Computed values

[rev-vdW-DF2//r²SCAN+rVV10] clean TiN(100) surface, (2,4-dimethylpentadienyl)(ethylcyclopentadienyl)ruthenium adsorbed on a full inhibitor layer of trimethoxy(propyl)silane (bound by Si(nPr)(OMe)3 → SiC5H13O2* + CH3O*; 1.7 per nm²), 1.78 nm² supercell (remark: not checked against measurements; its electronic state is in doubt): energy of molecular adsorption, with negative values meaning bound = -0.55 eV
[DFT-HSE06] 4H-carborundum, Fe-on-Si substitution, 4H polytype, charge 0, spin 2, on the hexagonal site of Si, about Cs symmetry, nucleus: C with 3 Si at 1.86 Å and 1 Fe at 1.98 Å, 1.98 Å from the atom with the most spin: isotropic ¹³C hyperfine coupling constant = 7.84 MHz, ¹³C anisotropic hyperfine parameter b (A∥ = a + 2b) = 3.81 MHz, net spin within the atom's Voronoi cell = 0.150 electrons, net s-electron spin within the atom's projector augmented-wave sphere = 0.006 electrons, integrated p spin density inside the atomic PAW sphere = 0.063 electrons
[DFT-r2SCAN] Σ5 (310)[001] symmetric tilt grain boundary in fcc Cu, pulled perpendicular to the grain boundary at fixed cross-section and 0 K, 40-site bicrystal cell, 3.6 Å across at minimum, grains 12 Å thick, energy cutoff of 450 eV: mean lateral stress (at the highest normal stress, tension positive) = 12.2 GPa, shear stress on the boundary plane (at the highest normal stress) = 0.0 GPa
[r²SCAN+rVV10] organosilicate glass (SiCOH) with one methyl group to three Si (modelled as Si30C10O55H30), reaction Si-CH3 + NH3 → Si-NH2 + CH4 of one molecule with one Si-CH3 bond, at one 1.83 Å bond picked for a low transition state, with the attacked Si bonded to 3 O and 1 C, and the leaving C to 3 H and 1 Si at angles of 110°, 111° and 112° to the bond, in the product (remark: the glass is a bond-switching model): Bader atomic charge Q of the attacked silicon centre = 3.23 e, AIM charge on the nitrogen atom from the reactant molecule = -1.63 e
[RPBE] Ta at the coincidence interface of Ru(0001) with Ti(0001), one solute atom per 1.01 nm², matched at 16:13 surface cells, rotated by 13.9°, Ti strained by 2.2% and 2.2% (remark: not checked against measurements; an idealized interface, with no sites tried inside the Ti): lowest segregation energy, referenced to a substitutional site in bulk Ru (negative values favour segregation) = -0.22 eV
[PBE0-D3(BJ)] gas-phase reaction SiMe3(NMe2) → SiMe2(NMe2) + Me: Si-C internuclear distance to the outgoing ligand in the undissociated reactant = 1.878 Å, total bond order to the leaving ligand (Wiberg-Mayer analysis) = 0.84, relaxed force constant of the dissociating bond = 275 N/m, QTAIM charge of the leaving ligand in the reactant = -0.72 e, D_e (frozen fragment geometries) = 415 kJ mol⁻¹
[ωB97M-V//ωB97X-D3(BJ)] gaseous Mo(CO)2(NO), name: dicarbonyl(nitrosyl)molybdenum (remark: not checked against measurements; the double hybrid and the other functionals disagree): ionisation energy (vertical) = 7.04 eV
[rev-vdW-DF2] bare wurtzite ZnO(10-10), ordered monolayer of the thiol C12H26S (R-SH → RS* + H*, R = dodecyl, H* on a surface anion), 2.98 molecules per nm², 1 per cell: number of gauche defects in the chains = 0 per cell, average number of bonds formed with the substrate = 2 per molecule, mean S_ads–Zn_surf bond length = 2.41 Å